First-principles data

According to r2SCAN+rVV10, gamma-selenium(IV) oxide has a mass per unit volume of 4.42 g/cc, a decomposition energy (negative if stable) of -193 meV per atom and a cohesive energy of 3.55 eV atom⁻¹. Measurements on SeO2 (selenolite, P42/mbc) find a density of 4.162 g/cm³.